cubic indium phosphide (space group No. 216), native phosphorus interstitial (P(i)), total magnetic moment 1 μB for q = 0 and 0 μB for q = -1; DD-r2SCAN (remark: such values missed their lab check); Franck–Condon shift d_FC in charge state 0, from the geometry of charge state -1: 0.33 eV; S (q = 0, from the q = -1 geometry): 39; effective harmonic phonon energy of the q = 0 potential energy curve in the 0/-1 configuration coordinate diagram: 8 meV; Franck–Condon shift d_FC in charge state -1, from the geometry of charge state 0: 0.32 eV; S (q = -1, from the q = 0 geometry): 25; effective harmonic phonon energy of the q = -1 potential energy curve in the 0/-1 configuration coordinate diagram: 12 meV
a-Ga-Zn-O (cation ratio Ga:Zn = 1:5), Zn atom (bonded to 4 O at 1.92 to 2.01 Å), quenched sample no. 4, free of defects; r²SCAN (remark: such values missed their lab check; a learned potential made the glass; the sign means little, as η is near 1); ⁶⁷Zn quadrupole coupling C_Q (eQV_zz/h): -11.8 MHz; quadrupolar asymmetry parameter η_Q: 0.92
a-InGaZnO4 at a low density of 5.53 g/cm³, H atom (neighbours Ga at 1.68 Å (which has 3 O), In at 1.92 Å (4 O); nearest O at 2.67 and 2.71 Å) at an O vacancy with one H 3.2 Å away (charge 0; as H on metal; the missing O was bonded to 3 In and 1 Ga; the metals nearest to the vacant site are In at 1.9 Å, Zn at 2.1 Å, In at 2.3 Å, Ga at 3.0 Å and Ga at 3.5 Å); LAK on r2SCAN geometries (remark: not checked against measurements; a learned potential made the glass; this form is never the stable one in HSE06); ¹H Fermi contact hyperfine coupling: 6.6 MHz; principal ¹H hyperfine coupling constant of least magnitude: 5.4 MHz; A_mid(¹H) (hyperfine principal value of intermediate magnitude): 5.7 MHz; strongest principal hyperfine coupling to the hydrogen-1 nucleus: 8.7 MHz
cubic Sc2O3 (space group Ia-3), N on O's site, net spin 1 μB at charge +2 and 0 μB at charge +1; r2SCAN + one-dimensional multiphonon theory with HSE06 coupling (remark: such values missed their lab check badly, and real capture can be far faster); direct MPE hole capture cross section at 300 K (initial charge +1): 8.3e-19 cm²